## W$_{2}$LuRbO$_{8}$ [C2/c]
an optimally tuned hybrid (PBE-based, with a spin-orbit correction) results
theoretical excess of the least direct gap over the band gap, by the optimally tuned hybrid: 0.00 eV

## BaAl2S4 [Ama2]
an optimally tuned hybrid (PBE-based, with a spin-orbit correction) results
theoretical excess of the least direct gap over the band gap, by the optimally tuned hybrid: 0.13 eV

## BiBaO$_{2}$Cl [Cmcm]
an optimally tuned hybrid (PBE-based, with a spin-orbit correction) results
theoretical excess of the least direct gap over the band gap, by the optimally tuned hybrid: 0.02 eV

## Li$_{2}$NaF$_{3}$ [Cmc2$_{1}$]
an optimally tuned hybrid (PBE-based) results
theoretical excess of the least direct gap over the band gap, by the optimally tuned hybrid: 0.00 eV
tuned share of exact exchange at short range: 49.6 %
spread of the Wannier function that it's tuned on: 0.59 Å²

## CaSiN2 [P212121]
an optimally tuned hybrid (PBE-based) results
theoretical excess of the least direct gap over the band gap, by the optimally tuned hybrid: 0.14 eV
tuned share of exact exchange at short range: 24.9 %
spread of the Wannier function that it's tuned on: 1.61 Å²

## HgMgRb$_{2}$F$_{6}$ [Fm$\bar{3}$m]
an optimally tuned hybrid (PBE-based, with a spin-orbit correction) results
theoretical excess of the least direct gap over the band gap, by the optimally tuned hybrid: 0.00 eV

## Mg$_{4}$H$_{29}$B$_{7}$ [C2]
an optimally tuned hybrid (PBE-based) results
theoretical excess of the least direct gap over the band gap, by the optimally tuned hybrid: 0.16 eV
tuned share of exact exchange at short range: 53.7 %
spread of the Wannier function that it's tuned on: 4.65 Å²

## YKRb$_{2}$Br$_{6}$ [P2$_{1}$/c]
an optimally tuned hybrid (PBE-based, with a spin-orbit correction) results
theoretical excess of the least direct gap over the band gap, by the optimally tuned hybrid: 0.00 eV

## V$_{4}$Ta$_{4}$Ba$_{11}$O$_{31}$ [R$\bar{3}$m]
an optimally tuned hybrid (PBE-based, with a spin-orbit correction) results
theoretical excess of the least direct gap over the band gap, by the optimally tuned hybrid: 0.00 eV

## Mg$_{2}$H$_{13}$B$_{3}$ [R32]
an optimally tuned hybrid (PBE-based) results
theoretical excess of the least direct gap over the band gap, by the optimally tuned hybrid: 0.53 eV
tuned share of exact exchange at short range: 53.4 %
spread of the Wannier function that it's tuned on: 1.27 Å²

## Li2SrCaF6 [Cm]
an optimally tuned hybrid (PBE-based, with a spin-orbit correction) results
theoretical excess of the least direct gap over the band gap, by the optimally tuned hybrid: 0.00 eV

## Pb$_{2}$Cs$_{2}$O$_{3}$ [R$\bar{3}$m]
an optimally tuned hybrid (PBE-based, with a spin-orbit correction) results
theoretical excess of the least direct gap over the band gap, by the optimally tuned hybrid: 0.00 eV

## BeP2O4F4 [I-4]
an optimally tuned hybrid (PBE-based) results
theoretical excess of the least direct gap over the band gap, by the optimally tuned hybrid: 0.00 eV
tuned share of exact exchange at short range: 41.6 %
spread of the Wannier function that it's tuned on: 2.00 Å²

## Ca$_{4}$SeS$_{3}$ [I$\bar{4}$3m]
an optimally tuned hybrid (PBE-based, with a spin-orbit correction) results
theoretical excess of the least direct gap over the band gap, by the optimally tuned hybrid: 0.00 eV

## BaLiAsP$_{6}$ [P2$_{1}$/m]
an optimally tuned hybrid (PBE-based, with a spin-orbit correction) results
theoretical excess of the least direct gap over the band gap, by the optimally tuned hybrid: 0.02 eV

## TiO2 [Pbcn]
an optimally tuned hybrid (PBE-based) results
theoretical excess of the least direct gap over the band gap, by the optimally tuned hybrid: 0.00 eV
tuned share of exact exchange at short range: 20.5 %
spread of the Wannier function that it's tuned on: 1.11 Å²